crystal, space group, system, functional, remark, result
amorphous GaZnO_x (Ga/Zn = 2/1), -, "O atom (bonded to 2 Ga and 2 Zn; 2.51 Å from the defect) at an O vacancy holding two H (charge 0; as two H on metals; the missing O was bonded to 2 Ga and 2 Zn; nearest metals Ga at 2.2 Å, Ga at 2.4 Å, Zn at 2.5 Å, Zn at 2.6 Å and Ga at 3.6 Å)", r2SCAN, not checked against measurements; a learned potential made the glass; with the core hole its sign may differ, "initial-state O 1s binding energy relative to the average for oxygen in the defect-free film -0.17 eV; initial-state contribution to the O 1s binding energy shift, referenced to the same atom with no defect present -0.12 eV"
AlCo, "Pm3̄m, #221", "migration of the He interstitial, He partial pressure 1 bar, ideal dilute solution model, compounds not considered", RPBE + harmonic transition-state theory on rescaled r2SCAN geometries and vibrations, "not checked against measurements; run without spin, though r2SCAN would give the crystal moments; the barrier differs much at the rougher settings that chose the path", log₁₀[Φ/(atoms m⁻¹ s⁻¹)] at 100 °C -62.6; log₁₀[Φ/(atoms m⁻¹ s⁻¹)] at 400 °C -27.2; log₁₀[Φ/(atoms m⁻¹ s⁻¹)] at 800 °C -10.7
amorphous In-Ga oxide (In:Ga = 1:1), -, "O atom (bonded to 3 In at 2.10 to 2.14 Å), defect-free, quenched sample 7", r2SCAN, such values missed their lab check; a learned potential made the glass, electric quadrupole coupling constant C_Q of the O-17 nucleus 5.26 MHz; η (EFG) 0.09
InAs (F-43m) with Ca replacing 3.12% of the In atoms (5.6×10²⁰ cm⁻³), -, "neutral dopants in a periodic supercell, lattice constants fixed at the undoped r2SCAN+rVV10 values, without SOC", LAK on r2SCAN geometries, not checked against measurements, free-hole count per dopant 1
C-type O₃Y₂, -, "Hf_Y center, 6-fold O-coordinated Y site, mean distance 2.28 Å, total magnetic moment 0 μB for q = +1 and 1 μB for q = 0, metastable configuration for q = +1", r2SCAN, "from an extrapolated curve; such barriers missed their lab check, and real ones can be far lower", "classical e⁻ capture barrier (CCD curve crossing, q_initial = +1) 0.17 eV; Marcus barrier for conduction-band electron capture by the +1 charge state 0.17 eV"
freestanding (1̄01)-oriented monoclinic HfO₂ (P21/c) thin film with a thickness of 8 cation layers, -, adsorbate density 3 H₂O/35 Å² on each face, r2SCAN+rVV10, not checked against measurements, "mean cation–OH bond distance for 3-fold coordinated OH at the surface 2.29 Å; avg. OH Bader charge (at the surface, bound to 3 cations) -0.70 e; average bond length of surface H₂O bonded to 1 metal atom 2.25 Å; average Bader charge of surface H₂O bonded to 1 cation -0.02 e"
GaSb (F-43m) with Zn on 1.56% of the Ga sites (2.7×10²⁰ cm⁻³), -, "periodic array of neutral dopants, at the undoped r2SCAN+rVV10 lattice, no spin-orbit coupling", TASK on r2SCAN geometries, not checked against measurements, Fermi level position below the valence band maximum of the undoped host at the same hole concentration with a jellium background 0.175 eV
MoOCl3 adsorbed on Mo(110) precovered with 3.6 C2H5 per nm², -, 1.12 nm² cell, r2SCAN+rVV10//rev-vdW-DF2, the same calculation in rev-vdW-DF2 missed its lab check on clean surfaces; it may split as it lands, "adsorption energy, with more negative values meaning stronger binding -4.79 eV"